DFT results

tetragonal Zr3HfCN3 (P4/mmm, tetragonal) by DFT-HSE06 -> E_form -1.68 eV atom⁻¹
triclinic Hf2PdS6 (P-1, triclinic) by MS-B86bl (remark: doubtful: it includes the strain energy of another functional's geometry) -> E_form -0.96 eV atom⁻¹
trigonal HgZn5S5Se (P3m1, trigonal) by DFT (LDA) -> E_form -0.72 eV atom⁻¹
rhombohedral NbMoRuCo3 (R3m, rhombohedral) by PET-OMat-S (machine-learned potential) -> E_form -0.01 eV atom⁻¹
rhombohedral PtNi3Cu3Al (R3m, rhombohedral) by DFT-r2SCAN -> E_form -0.15 eV atom⁻¹
monoclinic ScAg2AsS4 (P2/m, monoclinic) by PET-MAD-S 1.6+D3(BJ) (machine-learned potential) -> E_form -0.82 eV atom⁻¹
InTi2C (R-3m) by DFT-r2SCAN -> E_form -0.80 eV atom⁻¹
monoclinic ordered HfSe1.25S0.75 (Pm, monoclinic), Pm order with 54% unlike pairs by optB86b-vdW (remark: doubtful: it includes the strain energy of another functional's geometry) -> E_form -1.49 eV atom⁻¹